NaFeO6I (P312), (11-20) surface, 5.0 Å film | HSE06 hybrid DFT | largest spin moment on one atom: 3.164 μB
CrPS4 (chromium phosphorus tetrasulfide) (No. 12), two-dimensional crystal, 2L | HSE06 hybrid DFT | largest spin moment on one atom: 2.844 μB
CsNiCl3-type rubidium cobalt trichloride, (11-20)-oriented surface, 6.9-Å-thick slab | HISS | largest spin moment on one atom: 2.740 μB
TaCoBaO5 (No. 15), (110)-oriented surface, 10.6-Å-thick slab | vdW-DF-C09 | largest spin moment on one atom: 2.809 μB
SrRuFeO6 (P312), Os substituting for Fe, 1 in 6 | GGA-PBEsol (remark: doubtful) | largest spin moment on one atom: 1.732 μB
La4Ti3O12 (R-3), Mn substituting for Ti (site 2 of 2), 1 in 6 | BLYP (remark: doubtful: differences from other cells or methods may come from unequal k-meshes, smearings or other settings) | largest spin moment on one atom: 2.525 μB
CrPO5 (No. 9) | r2SCAN+rVV10 | largest spin moment on one atom: 0.883 μB
VNiO4 (No. 15), (110)-oriented surface, 13.6-Å-thick slab | r2SCAN meta-GGA | largest spin moment on one atom: 1.536 μB
SmOF (Pnma) | HSE12 | largest spin moment on one atom: 4.882 μB
Mn2PbBr6 (No. 12), two-dimensional crystal, 2L | optB86b-vdW+U | largest spin moment on one atom: 4.605 μB
PuAl2 (Fd-3m) | AM05 | largest spin moment on one atom: 4.978 μB
V3SrO7 (No. 59) | LDA+U | largest spin moment on one atom: 1.036 μB
Pt6Pd6S23Cl (Cm) | DFT-LDA (remark: doubtful: the moment doesn't fit the electron count, so bands are partly filled on this k-mesh) | largest spin moment on one atom: 0.096 μB
RhBaTeO6 (No. 149), (11-20)-oriented surface, 5.2-Å-thick slab | HSE06 hybrid DFT | largest spin moment on one atom: 0.411 μB
NiMoO4 (nickel(II) molybdate) (No. 63), (110)-oriented surface, 4.7-Å-thick slab | r2SCAN meta-GGA | largest spin moment on one atom: 1.628 μB
Gd2Si2O7 (gadolinium disilicate) (No. 14) | PBEsol+SOC | largest spin moment on one atom: 6.742 μB | largest orbital moment on one atom, in size: 0.015 μB
NiSnO3 (nickel(II) stannate) (No. 148), (10-11)-oriented surface, 8.6-Å-thick slab | HSE06 hybrid DFT | largest spin moment on one atom: 1.731 μB
BiMnCsCl6 (No. 149), neutral point defect V_Cl, simulation box of 27 atoms | HSE06 hybrid DFT | largest spin moment on one atom: 4.608 μB
AlCrZnS4 (No. 74) | r2SCAN meta-GGA | largest spin moment on one atom: 2.872 μB
HoVO4 (holmium vanadate) (No. 141), (100)-oriented surface, 3.6-Å-thick slab | r2SCAN meta-GGA | largest spin moment on one atom: 3.891 μB
MgMnVP2O8F2 (P-1), neutral P vacancy, 30-atom cell | HSE06 hybrid DFT (remark: doubtful: the result may have an error that comes from the set-up or the analysis) | largest spin moment on one atom: 3.195 μB
MnBaS2O8 (No. 150) | GGA-PBEsol | largest spin moment on one atom: 4.335 μB
Pb2HfRuO6 (I4/m), (100) surface, 5.6 Å film | GGA-PBEsol | largest spin moment on one atom: 0.000 μB
MoEuO4Cl (No. 12) | r2SCAN meta-GGA | largest spin moment on one atom: 6.077 μB
MnK2I5 (No. 107) | HSE06 hybrid DFT | largest spin moment on one atom: 4.332 μB
ReRb2Cl6 (No. 225) | r2SCAN meta-GGA (remark: not the ground state) | largest spin moment on one atom: 2.065 μB
Zn12Mg4S4Te11I (No. 8) | GGA-PBEsol (remark: doubtful) | largest spin moment on one atom: 0.000 μB
InSb2Se3 (No. 164), neutral point defect V_Sb (3-fold site), simulation box of 48 atoms | DFT-LDA | largest spin moment on one atom: 0.208 μB
SrLi2AsH (No. 63), neutral point defect V_Sr, simulation box of 40 atoms | DFT-LDA | largest spin moment on one atom: 0.025 μB
NiRb2Br5 (No. 107), (100)-oriented surface, 14.9-Å-thick slab | HSE06 hybrid DFT | largest spin moment on one atom: 1.166 μB
rhombohedral perovskite praseodymium orthoaluminate, (11-20)-oriented surface, 5.3-Å-thick slab | HSE06 hybrid DFT | largest spin moment on one atom: 1.902 μB
CoSb2O3Br2 (No. 2) | r2SCAN meta-GGA (remark: not the ground state) | largest spin moment on one atom: 2.569 μB